First-principles data

| Crystal | System | Functional | Remark | Quadrupole coupling C_Q of ⁶⁷Zn [MHz] |
|---|---|---|---|---|
| InGaZnO₄ (amorphous, low density, 5.53 g/cm³) | Zn atom (bonded to 4 O; 3.61 Å from the defect) at interstitial H (charge +1; as a hydroxyl; nearest metals In at 2.6 Å, In at 2.6 Å, In at 2.7 Å, Ga at 2.8 Å and Ga at 2.8 Å) | HSE06 on r2SCAN geometries | such values missed their lab check; a learned potential made the glass; includes a lasting rearrangement of the glass | 32.1 |
| amorphous mixed oxide of indium, gallium and zinc in the atomic proportions 1:1:4 | Zn atom (bonded to 5 O; 3.28 Å from the defect) at interstitial H (charge -1; as H on metal; nearest metals Zn at 1.7 Å, Zn at 1.8 Å, Zn at 2.2 Å, Zn at 2.7 Å and Zn at 2.9 Å) | HSE06 on r2SCAN geometries | such values missed their lab check; a learned potential made the glass; usually not the lowest form at this charge | -19.2 |